First-principles data

r²SCAN+rVV10 gives Cd substituting for Mg (Cd(Mg)) (site 1 of 3) in tetragonal SrMg6Ga2 in P4/mmm, No. 123 (1 in 24) a density of states within about 0.4 eV of the Fermi level of 0.362 states/eV per atom.

r²SCAN+D3(BJ)-ATM gives monoclinic In3Al4P2As5 in Cm, No. 8 a hole mass (harmonic mean over directions) of 0.256 m_e.